Calculated properties

[DFT-PBEsol] orthorhombic hafnium digermanide (HfGe₂) (Cmcm), (001) surface, 9.4-Å-thick slab: WF = 4.29 eV
[DFT-PBEsol] YNi2P2 (I4/mmm), (100) surface, 7.7 Å film: mean nearest-neighbour distance = 2.320 Å, distance between the top and bottom atomic planes of the slab = 5.949 Å, shortest nearest-neighbor distance = 2.164 Å
[DFT-PBEsol] monoclinic Ta₃Nb₄VC₆N₂ (Cm): electronic DOS in a window of about ±0.4 eV centered on the Fermi energy = 0.649 states/eV per atom, ΔE_mix vs. Cm Ta₃Nb₄VN₈ and Cm Ta₃Nb₄VC₈ = -7.575 meV per atom
[PET-OMat-S (machine-learned potential)] TiCoSi (Pnma), (001) surface, 6.9 Å film: surface energy per unit area = 2.51 J/m^2
[LAK] hexagonal TaNb₂P₃ (P6̄m2), neutral phosphorus on the niobium site, 24-atom supercell, referenced to the pure elements (remark: doubtful: it includes the strain energy of another functional's geometry): formation energy E_f = 5.30 eV
[DFT-PBE] cubic Ti₃Zn₃N (Fd3̄m): electronic DOS in a window of about ±0.4 eV centered on the Fermi energy = 0.698 states/eV per atom
[rev-vdW-DF2] trigonal SnPt₂Se₆ (P3̄m1), neutral selenium vacancy (site 1 of 3), 36-atom simulation cell (remark: doubtful: the average over energy may be far from the value at the Fermi level itself, and can even change the other way): electronic DOS in a window of about ±0.4 eV centered on the Fermi energy = 0.269 states/eV per atom
[PBE+D3(BJ)] tetragonal NiBNBi (P4/nmm): electronic DOS in a window of about ±0.2 eV centered on the Fermi energy = 0.228 states/eV per atom
[DFT (LDA)] wurtzite ZnS (P63mc), (10-10) surface, 13.3 Å film (remark: doubtful: it includes the strain energy of another functional's geometry): surface energy per unit area = 0.65 J/m^2
[DFT-PBEsol] Si2GeN4 (P21/m), (010) surface, 4.4 Å film: electron affinity = 5.24 eV
[PBE+D3(BJ)] monoclinic HfVS₄ (C2/m): unit-cell parameter a = 12.69 Å, unit cell dimension b = 3.413 Å, c-axis length = 5.926 Å, density ρ = 5.205 g/cm³, mean nearest-neighbour distance = 2.413 Å, conventional-cell β = 117.3 deg
[WC] rhombohedral CSi₃ (112̄0) surface (R3m), 6.7-Å-thick slab (remark: doubtful: it includes the strain energy of another functional's geometry): surface energy per unit area = 1.17 J/m^2